Computed values

non-crystalline InGaZnO$_{4}$, O atom (neighbours Ga at 1.95 Å (which has 4 O), Zn at 2.11 Å (4 O), Zn at 2.17 Å (5 O), In at 2.20 Å (5 O); 2.24 Å from the defect) at an O vacancy (charge +2; the missing O was bonded to 1 In, 1 Ga and 2 Zn; nearest metals Zn at 1.9 Å, Ga at 2.4 Å, Zn at 2.5 Å, In at 2.6 Å and Ga at 3.4 Å) by r2SCAN meta-GGA (remark: such values missed their lab check; a learned potential made the glass; includes a lasting rearrangement of the glass) => ¹⁷O quadrupole coupling C_Q (eQV_zz/h) -2.98 MHz, quadrupolar asymmetry parameter η$_{Q}$ 0.53